First-principles data

Q: What does optB86b-vdW on r²SCAN geometries give for Be in solid solution in titanium trialuminide (I4/mmm) (Δμi ≤ 0 and vacancy E_f ≥ 0 as the only bounds on the rich limits, no limits from other compounds) (remark: the same calculation in r2SCAN missed its lab check; this route is in doubt)?
A: The equilibrium activation energy of diffusion by Al vacancies, from its most stable site (Ti-rich) is 2.87 eV and the equilibrium activation energy of diffusion by Al vacancies, from its most stable site (Al-rich) is 3.40 eV.

Task: estimate the rev-vdW-DF2 result for the band of the antisymmetric deformation of CH3 bonded to Al (mixed with the antisymmetric deformation of CH3 bonded to Si; 2 modes per cell) at the reacting site after the step SiMe3* → SiMe2* + Me* (earlier: SiMe3(NMe2) dissociates at its bond to NMe2) on clean Al(111) (simulation cell of 1.1 nm²) (remark: such values missed their lab check in r2SCAN+rVV10; the product may have lower forms).
Answer: harmonic wavenumber (intensity-weighted mean) 1390 cm-1

Task: estimate the GGA-PBEsol result for CaTiO3 (perovskite, 8 f.u.) with 1 Ga-for-Ti and 1 Ta-for-Ti substitutions (lowest-energy configuration found, zero stress, space group P1, pseudocubic axes with a ≤ b ≤ c) (remark: the same calculation in r2SCAN+rVV10 missed its lab check; the cell is polar, so this may be a frozen ferroelectric's response).
Answer: soft-mode frequency along a 49 cm-1, soft-mode frequency along b 49 cm-1, soft-mode frequency along c 112 cm-1, soft-mode share of the ionic permittivity along a 0.39, soft-mode share of the ionic permittivity along b 0.50 and soft-mode share of the ionic permittivity along c 0.13

Q: What does r²SCAN give for a single H substituting for one O in amorphous In–Al oxide of composition In:Al = 2:1 (sample of 6 electron-trapping sites, Fermi energy at the conduction band edge) (remark: a learned potential made the glass; not checked against measurements)?
A: The share of sites whose stable charge is +1 is 100 %.